Computed values

Crystal; Space group; System; Functional; Remark; Result
Ti3MoNi2 intermetallic; P4/mmm; neutral vacant Ti site (Va(Ti)) (next to 8 Ni and 6 Ti), 24-atom simulation cell, with respect to the elemental phases; DFT-LDA; doubtful: it includes the strain energy of another functional's geometry; defect formation energy 2.85 eV
nickel platinum fluoride (Ni2PtF8); C2/m; (110) slab, 10.8 Å thick layer; r²SCAN+rVV10; "not the ground state; doubtful: it includes the strain energy of another functional's geometry"; surface energy 1.23 J/m2